DFT results

| crystal | space group | method | CBM effective mass [m0] |
|---|---|---|---|
| La5GaTe8 | I-4 | r2SCAN+rVV10 | 0.66 |